| compound | space group | case | method | result |
|---|---|---|---|---|
| BaGeO3 | P-1 | - | DD-r²SCANH with spin-orbit coupling | calculated band gap 6.91 eV |
| tetragonal FeCa8Ge | P4/nmm, no. 129 | - | r²SCAN | bulk modulus 21 GPa |
| tetragonal HgMg3Te4 | I-42m, no. 121 | (001) slab | r²SCAN+rVV10 | surface energy 0.56 J/m² |
| rocksalt tantalum(IV) carbide | - | - | r²SCAN+rVV10 | ratio of the second-greatest to the greatest of the three principal plasma energies 1; share of sunlight that a flat surface absorbs 29 %; transmittance of daylight through a film 10 nm thick 45 %; plasmonic quality −ε1/ε2 at 633 nm 1.05; reflectance at 633 nm 68 %; contrast of the reflectance between polarisations at 633 nm 0 points |